{"formula": "ordered Ge0.25Si0.75", "sg": "Pmmn", "case": "(001)-oriented surface, film thickness: 5.5 Å, termination: H", "xc": "HSE06+BSE", "binding energy of the lowest direct exciton [eV]": 0.658, "energy of the lowest bright exciton [eV]": 2.097}
{"formula": "nickel(IV) oxide", "sg": "P63mc", "case": "atomically thin sheet, layer number N = 1", "xc": "HSE06+BSE", "binding energy of the lowest direct exciton [eV]": 1.235, "energy of the lowest bright exciton [eV]": 2.511}
{"formula": "I2Mg2Se", "sg": "P-3m1", "case": "atomically thin sheet, N = 2 layers", "xc": "HSE06+BSE", "binding energy of the lowest direct exciton [eV]": 0.439, "energy of the lowest bright exciton [eV]": 3.410}
{"formula": "SiO2", "sg": "P6222", "xc": "HSE06+BSE", "binding energy of the lowest direct exciton [eV]": 1.307, "refractive index at 589 nm with excitons": 1.548, "experiment": "refractive index 1.54 (high (β) quartz, at 589 nm, mean index, high-temperature form); SiO2 (α-quartz, P3121): exciton binding energy 0.6 eV (single crystal, approximate, absorption edge minus first exciton peak)"}
{"formula": "H6KMnNa", "sg": "F-43m", "xc": "HSE06+BSE", "binding energy of the lowest direct exciton [eV]": 2.878, "energy of the lowest bright exciton [eV]": 1.790}
{"formula": "carborundum", "sg": "R3m", "case": "atomically thin sheet, N = 2 layers", "xc": "HSE06+BSE", "binding energy of the lowest direct exciton [eV]": 0.647, "energy of the lowest bright exciton [eV]": 2.311}
{"formula": "Cl2K", "sg": "P-1", "xc": "G0W0+BSE", "binding energy of the lowest direct exciton [eV]": 2.549, "energy of the lowest bright exciton [eV]": 4.173, "refractive index at 589 nm with excitons": 1.863}
{"formula": "SnGeTe2", "sg": "R3m", "case": "sheet, 1 layer", "xc": "HSE06+BSE", "binding energy of the lowest direct exciton [eV]": 0.363, "energy of the lowest bright exciton [eV]": 1.081}